cubic O8Sr6Ti [Fm-3m, cubic], native Ti interstitial (Ti_i) / r2SCAN with HSE06 band edges (remark: further charges may be stable) / emission width at 300 K (hole capture at charge +3) 0.66 eV
L-FOSb [Pnma, orthorhombic], antisite F on the O sublattice (FO) / r2SCAN+rVV10 with HSE06 band edges / zero phonon line (hole capture at charge 0) 2.77 eV / relaxation energy (hole capture at charge 0) 1.62 eV / emission peak if radiative (hole capture at charge 0) 1.14 eV / emission width at 300 K (hole capture at charge 0) 0.73 eV
tetragonal Be2K2Na4O5 [P4_2/mnm, tetragonal], K vacancy defect (VK) / r2SCAN with HSE06 band edges (remark: further charges may be stable) / unpaired electrons (charge 0) 1 / unpaired electrons (charge -1) 0.00
Sr3Mg2Cu2As4 [P-3m1], C on As's site, site 2d at 1/3 2/3 0.61 / DD-RSH-CAM / transition level above valence band (0/-1) 0.02 eV / transition level below conduction band (0/-1) 1.12 eV